Computed values

[HSE06+rVV10 on r2SCAN+rVV10 geometries] single Zn adatom on a free-standing pristine 1T-HfS2 monolayer (remark: the same calculation in r2SCAN+rVV10 missed its lab check): binding energy (at its deepest site, against the free atom, positive if bound) = 0.19 eV
[rev-vdW-DF2 on r2SCAN+rVV10 geometries] one Ni atom on free-standing graphene with a hexavacancy (one ring removed) (remark: the same calculation in r2SCAN+rVV10 missed its lab check): binding energy (at its deepest site, against the free atom, positive if bound) = 6.88 eV, energy relative to an adatom on the pristine sheet (at its deepest site) = -5.37 eV
[RPBE on rescaled r2SCAN geometries] copper (Cu) (space group Fm-3m), pair of boron and carbon interstitials, 108-site supercell, B–C distance 4.35 Å, no shared host neighbors, B coordinated by 6 Cu and C by 6 Cu (remark: not checked against measurements; the lone B has another site of nearly the same energy): binding energy (positive if they attract) = 0.046 eV
[RPBE on r2SCAN+rVV10 geometries] single Ni atom on unsupported monolayer hexagonal BN with a six-atom ring hole passivated by 6 H, one per rim atom (remark: the same calculation in r2SCAN+rVV10 missed its lab check; the atom pulls one of the sheet's from its place): binding energy (at its deepest site, against the free atom, positive if bound) = 1.16 eV, energy relative to the free atom (at the transition state for passing through) = -0.64 eV, energy relative to an adatom on the pristine sheet (at its deepest site) = -0.73 eV, energy relative to an adatom on the pristine sheet (at the transition state for passing through) = -0.21 eV
[rev-vdW-DF2 on r2SCAN+rVV10 geometries] free-standing pristine h-BN monolayer with one Ti adatom (remark: the same calculation in r2SCAN+rVV10 missed its lab check): binding energy (at its deepest site, against the free atom, positive if bound) = 0.91 eV, energy relative to the free atom (at the transition state for passing through) = 3.38 eV
[RPBE on r2SCAN+rVV10 geometries] one Re atom on free-standing pristine hexagonal bilayer SiO2 (remark: the same calculation in r2SCAN+rVV10 missed its lab check; a second code binds it more weakly): binding energy (at its deepest site, against the free atom, positive if bound) = -0.13 eV, energy relative to the free atom (at the transition state for passing through) = 2.25 eV
[r2SCAN+rVV10] one Li atom on free-standing pristine monolayer 1T-SnS2 (remark: this method missed its lab check): binding energy (at its deepest site, against the free atom, positive if bound) = 2.76 eV, energy relative to the free atom (at the transition state for passing through) = 0.26 eV, energy relative to bulk Li (at its deepest site) = -1.14 eV, energy relative to bulk Li (at the transition state for passing through) = 1.88 eV
[HSE06+rVV10 on r2SCAN+rVV10 geometries] single Nb atom on freestanding pristine monolayer 1H-MoTe2 (remark: the same calculation in r2SCAN+rVV10 missed its lab check): binding energy (at its deepest site, against the free atom, positive if bound) = 5.92 eV
[HSE06+rVV10 on r2SCAN+rVV10 geometries] single Mo adatom on a free-standing pristine 1T-HfS2 monolayer (remark: the same calculation in r2SCAN+rVV10 missed its lab check; may not be converged): binding energy (at its deepest site, against the free atom, positive if bound) = 3.06 eV, energy relative to the free atom (at the transition state for passing through) = -0.16 eV
[PBEsol on rescaled r2SCAN geometries] Al (space group Fm-3m), Cu-Cu pair (Cu on Al's site), 108-site supercell, 4.01 Å apart, on lattice sites 3.99 Å apart, sharing 4 host neighbours (remark: the same calculation in r2SCAN missed its lab check on indium's pairs in Cu and Ag; takes r2SCAN's k-mesh correction, which is too large for this functional; may not be converged with the k-mesh): binding energy (positive if they attract) = 0.033 eV
[rev-vdW-DF2 on r2SCAN+rVV10 geometries] 1T-SnS2 monolayer, free-standing, with one top-side S point vacancy and one Ag atom (remark: the same calculation in r2SCAN+rVV10 missed its lab check): binding energy (at its deepest site, against the free atom, positive if bound) = 1.99 eV, energy relative to the free atom (at the transition state for passing through) = -0.66 eV, energy relative to an adatom on the pristine sheet (at its deepest site) = -0.41 eV, energy relative to an adatom on the pristine sheet (at the transition state for passing through) = 0.92 eV
[RPBE on rescaled r2SCAN geometries] Ir (space group Fm-3m), C-O pair (interstitial C and O off-centre on a vacant Ir site), 108-site supercell, 1.30 Å apart, sharing no host neighbours, C beside 4 Ir, O beside 8 Ir (remark: not checked against measurements; may include binding to the vacancy beside O; the interaction reaches far, so further shells and periodic images may matter): binding energy (positive if they attract) = 1.088 eV
[rev-vdW-DF2 on r2SCAN+rVV10 geometries] single ruthenium atom on free-standing graphene with a triple vacancy (remark: the same calculation in r2SCAN+rVV10 missed its lab check): binding energy (at its deepest site, against the free atom, positive if bound) = 8.56 eV, energy relative to the free atom (at the transition state for passing through) = -8.04 eV, energy relative to an adatom on the pristine sheet (at its deepest site) = -6.73 eV, energy relative to an adatom on the pristine sheet (at the transition state for passing through) = -6.22 eV
[PBEsol on rescaled r2SCAN geometries] copper dialuminide (CuAl2) (space group I4/mcm), pair of fluorine and oxygen interstitials, θ-phase supercell with 96 lattice sites (remark: not checked against measurements): binding energy (of the most stable configuration found, positive if they attract) = 0.288 eV
[rev-vdW-DF2 on r2SCAN+rVV10 geometries] single Zn adatom on a free-standing pristine 1T-TiS2 monolayer (remark: the same calculation in r2SCAN+rVV10 missed its lab check): binding energy (at its deepest site, against the free atom, positive if bound) = 0.63 eV, energy relative to the free atom (at the transition state for passing through) = 1.50 eV
[RPBE on r2SCAN+rVV10 geometries] Re adatom on freestanding h-BN monolayer with one missing hexagonal ring (six atoms) (remark: the same calculation in r2SCAN+rVV10 missed its lab check; a second code binds it more weakly): binding energy (at its deepest site, against the free atom, positive if bound) = 5.83 eV
[RPBE on rescaled r2SCAN geometries] molybdenum (Mo) (space group Im-3m), pair of substitutional titanium (replacing molybdenum) and interstitial oxygen atoms, 108-atom host supercell (remark: not checked against measurements): binding energy (of the most stable configuration found, positive if they attract) = 0.765 eV
[RPBE on r2SCAN+rVV10 geometries] one Mg atom on free-standing graphene bearing a double vacancy with 4 rim substitutions alternating between N and O (remark: the same calculation in r2SCAN+rVV10 missed its lab check): binding energy (at its deepest site, against the free atom, positive if bound) = 2.15 eV, energy relative to an adatom on the pristine sheet (at its deepest site) = -2.20 eV
[RPBE on r2SCAN+rVV10 geometries] one Nb atom on free-standing pristine monolayer 1T-SnS2 (remark: the same calculation in r2SCAN+rVV10 missed its lab check; may not be converged): binding energy (at its deepest site, against the free atom, positive if bound) = 7.40 eV, energy relative to the free atom (at the transition state for passing through) = -3.70 eV
[r2SCAN+rVV10 on rev-vdW-DF2 geometries] single Hf atom on freestanding pristine monolayer 1H-NbS2 (remark: this method missed its lab check; noisy, as this method makes the sheet falsely magnetic): binding energy (at its deepest site, against the free atom, positive if bound) = 7.52 eV, energy relative to the free atom (at the transition state for passing through) = -4.24 eV
[RPBE on r2SCAN+rVV10 geometries] one Pd atom on free-standing monolayer h-BN with a six-atom hole (one ring) (remark: the same calculation in r2SCAN+rVV10 missed its lab check): binding energy (at its deepest site, against the free atom, positive if bound) = 4.90 eV, energy relative to an adatom on the pristine sheet (at its deepest site) = -4.42 eV
[HSE06+rVV10 on r2SCAN+rVV10 geometries] single Fe adatom on a free-standing pristine 1T-PtS2 monolayer (remark: the same calculation in r2SCAN+rVV10 missed its lab check): binding energy (at its deepest site, against the free atom, positive if bound) = 2.50 eV, energy relative to the free atom (at the transition state for passing through) = -0.55 eV
[rev-vdW-DF2 on r2SCAN+rVV10 geometries] one Mg atom on free-standing pristine monolayer 1H-MoTe2 (remark: the same calculation in r2SCAN+rVV10 missed its lab check): binding energy (at its deepest site, against the free atom, positive if bound) = 0.28 eV, energy relative to the free atom (at the transition state for passing through) = 2.14 eV
[RPBE on r2SCAN+rVV10 geometries] Ga adatom on free-standing single-layer 1H-MoS2 with a 21.8° tilt boundary of 5- and 7-fold rings containing S-S bonds (remark: the same calculation in r2SCAN+rVV10 missed its lab check): binding energy (at its deepest site, against the free atom, positive if bound) = 1.84 eV, energy relative to the free atom (at the transition state for passing through) = -0.36 eV, energy relative to an adatom on the pristine sheet (at its deepest site) = -1.08 eV, energy relative to an adatom on the pristine sheet (at the transition state for passing through) = 0.39 eV